Simulation summary

first activated complex formed as H3PO4 splits the tin–oxygen bond of Sn(OH)3-OSn(OH)3 (a cluster mimicking SnO2) in aqueous solution, 2 further explicit waters, etchant at 1 mol/L, a path on which the metal first binds the new group; at this point: Sn-O forms and H transfer | B3LYP-D4/C-PCM | Sn-O distance (bond to the leaving group) 2.088 Å | magnitude of the imaginary frequency 51 cm-1 | Sn-O distance (forming bond) 3.374 Å | angle between the forming bond and the bond to the leaving group 84 degrees